r²SCAN predicts that AlPu [No. 123] has a D(E) averaged from about 0.4 eV below to about 0.4 eV above EF of 1.766 states/eV per atom, a spin polarization around the Fermi energy of 70.29 % and a highest spin magnetic moment among all atomic sites of 5.196 μB.

HSE06 predicts that Hf3Se7SnTe [No. 156] has a D(E) averaged from about 0.4 eV below to about 0.4 eV above EF of 0.093 states/eV per atom.

PBEsol gives Co6Nb4Ta3 [No. 166] (-0.75% equibiaxial strain in (0001)) a D(E) averaged from about 0.4 eV below to about 0.4 eV above EF of 1.040 states/eV per atom, an E_strain of 2.382 meV atom⁻¹ and an average in-plane stress (tensile positive) of -3.258 GPa.

r²SCAN predicts that FeMgO2 [No. 123] has a D(E) averaged from about 0.4 eV below to about 0.4 eV above EF of 0.513 states/eV per atom, a spin polarization around the Fermi energy of -99.98 % and a highest spin magnetic moment among all atomic sites of 3.660 μB.

vdW-DF2 predicts that Cu2ZnTiTe4 [Aem2] has a D(E) averaged from about 0.4 eV below to about 0.4 eV above EF of 0.567 states/eV per atom, a spin polarization around the Fermi energy of 14.09 % and a highest spin magnetic moment among all atomic sites of 0.175 μB.

r²SCAN+SOC predicts that As5Cu4U2 [No. 139] has a D(E) averaged from about 0.4 eV below to about 0.4 eV above EF of 0.542 states/eV per atom, a highest spin magnetic moment among all atomic sites of 1.958 μB and a maximum on-site orbital magnetic moment (absolute value) of 1.434 μB.

PBEsol predicts that Ga6GePd8Sn [No. 146] has a D(E) averaged from about 0.4 eV below to about 0.4 eV above EF of 0.215 states/eV per atom.

PBEsol predicts that Co2PdSc4Zn [No. 166] (alternating spin-up and spin-down (10-10) planes) has a D(E) averaged from about 0.4 eV below to about 0.4 eV above EF of 0.672 states/eV per atom, a highest spin magnetic moment among all atomic sites of 0.000 μB and a relative energy (reference: run with ferromagnetic initial moments) of -5.13 meV per Co atom.

HSE06 gives TiNbC [P3m1] (P3m1 order with 25% unlike pairs) a D(E) averaged from about 0.4 eV below to about 0.4 eV above EF of 0.545 states/eV per atom.

r²SCAN predicts that CoFeSi [No. 62] (+1.2% equibiaxial strain in (010)) has a D(E) averaged from about 0.4 eV below to about 0.4 eV above EF of 0.688 states/eV per atom, a spin polarization around the Fermi energy of -48.30 % and a highest spin magnetic moment among all atomic sites of 2.320 μB.

HSE06 predicts that Sr3Ta2TiO9 [P-3m1] (-2.4% uniaxial strain along [11-20], other dimensions held) has a D(E) averaged from about 0.4 eV below to about 0.4 eV above EF of 0.188 states/eV per atom, an E_strain of 7.518 meV atom⁻¹ and an axial stress under uniaxial loading (tensile positive) of -8.175 GPa.

PBEsol predicts that Mn3TiV6Zr2 [No. 71] (-1% axial strain in the [001] direction) has a D(E) averaged from about 0.4 eV below to about 0.4 eV above EF of 1.037 states/eV per atom, an E_strain of 0.953 meV atom⁻¹ and an axial stress under uniaxial loading (tensile positive) of -2.353 GPa.

r²SCAN gives Co6Ta7 [No. 166] (under an applied pressure of 6 GPa) a D(E) averaged from about 0.4 eV below to about 0.4 eV above EF of 0.943 states/eV per atom.

PBEsol+SOC predicts that Ni9Pd2Pt [No. 123] has a D(E) averaged from about 0.4 eV below to about 0.4 eV above EF of 1.510 states/eV per atom, a highest spin magnetic moment among all atomic sites of 0.705 μB and a maximum on-site orbital magnetic moment (absolute value) of 0.107 μB.

TM gives AsW [No. 63] (biaxially strained by +3% in the (001) plane, cell otherwise fixed) a D(E) averaged from about 0.4 eV below to about 0.4 eV above EF of 0.581 states/eV per atom.

mBEEF gives WSn3S4Se4 [R3m] a D(E) averaged from about 0.4 eV below to about 0.4 eV above EF of 0.404 states/eV per atom.

r²SCAN predicts that BGaNSb [No. 156] (under an applied pressure of 1.5 GPa) has a D(E) averaged from about 0.4 eV below to about 0.4 eV above EF of 0.136 states/eV per atom.

HSE06 gives LaPd3 [No. 194] a D(E) averaged from about 0.4 eV below to about 0.4 eV above EF of 0.256 states/eV per atom.

HSE06 gives Fe3Ni2Pt [No. 51] a D(E) averaged from about 0.4 eV below to about 0.4 eV above EF of 0.436 states/eV per atom, a spin polarization around the Fermi energy of -48.10 % and a highest spin magnetic moment among all atomic sites of 3.379 μB.

r²SCAN+rVV10 predicts that Mo3Te8Ti [No. 12] has a D(E) averaged from about 0.4 eV below to about 0.4 eV above EF of 0.461 states/eV per atom.

AM05 gives O2Pb [No. 62] (+0.75% equibiaxial strain in (010)) (remark: doubtful: the average over energy may be far from the value at the Fermi level itself, and can even change the other way) a D(E) averaged from about 0.4 eV below to about 0.4 eV above EF of 0.565 states/eV per atom.

vdW-DF gives C4MoSi3 [No. 25] (Pmm2 ordered phase) a D(E) averaged from about 0.4 eV below to about 0.4 eV above EF of 0.305 states/eV per atom.

AM05 predicts that Fe4Pd3Pt [No. 139] (FM) has a D(E) averaged from about 0.4 eV below to about 0.4 eV above EF of 0.742 states/eV per atom, a spin polarization around the Fermi energy of -54.78 % and a highest spin magnetic moment among all atomic sites of 2.925 μB.

HSE06 gives Mn6Mo2Si3V [No. 12] a D(E) averaged from about 0.4 eV below to about 0.4 eV above EF of 0.526 states/eV per atom.